Simulation summary

We ran PBEsol on MgZr₂Ti intermetallic (space group #123) and found that its lowest optical phonon at the zone centre (negative if imaginary) is 110.8 cm⁻¹. When Sn2TiS6 (space group C2/m) is calculated with HSE06, the theoretical smallest direct gap is 1.236 eV and the hole mass (harmonic mean over directions) is 0.525 m_e. We ran PBEsol on the strontium silicide SrSi₂ (space group #62) (remark: doubtful) and found that its mean electronic relative permittivity is 16.48 and its long-wavelength refractive index (mean over directions) is 4.059. When Au₂SrSiS₃Se (space group #1) is calculated with HSE06 (remark: without LO-TO splitting), the highest zone-center phonon frequency is 515 cm⁻¹. When LiVOsPb intermetallic (space group #216) is calculated with vdW-DF-cx, the bulk modulus is 166 GPa. When LaAg₂Al₂ intermetallic (space group #139) (-0.75% isotropic strain within the (110) plane) is calculated with SCAN+rVV10, the density of states within about 0.2 eV of the Fermi level is 0.556 states/eV per atom, the energy relative to the unstrained cell is 0.803 meV/atom and the mean in-plane stress, positive in tension is -0.837 GPa. We ran optB88-vdW on the gallium chloride GaCl (space group #63) (remark: doubtful: the pseudopotential, basis or grid may have caused an error; without LO-TO splitting) and found that its highest zone-center phonon frequency is 297 cm⁻¹. When NiAs-type ScTe (space group P63/mmc) is calculated with PBEsol, the bulk modulus is 71 GPa. We ran r2SCAN on BTaO₄ (space group #141) and found that its lowest optical phonon at the zone centre (negative if imaginary) is 162.0 cm⁻¹, its mean lattice thermal conductivity at 300 K is 47.77 W/(m K), its lattice thermal conductivity across the c axis at 300 K is 44.60 W/(m K) and its mean lattice thermal conductivity at 300 K with a single isotope of each element is 47.93 W/(m K). When TlInCd2F4Cl2 (space group I4mm) (at 4 GPa) is calculated with HSE06, the volume is 19.9 Å³ per atom. We ran PBEsol on Pd₂AuIn₂ intermetallic (space group #156) and found that its elastic constant C33 is 247.2 GPa, its elastic constant C44 is 14.72 GPa, its Drude plasma energy (mean over directions) is 6.408 eV, its Drude plasma energy (in the basal plane) is 7.064 eV, its Drude plasma energy (along c) is 4.835 eV and its resistivity times mean free path, ρλ (mean over directions) is 11.00 10⁻¹⁶ Ω m². When the barium tin telluride BaSn₂Te₃ (space group #164) is calculated with PBEsol, the lowest optical phonon at the zone centre (negative if imaginary) is 43.08 cm⁻¹.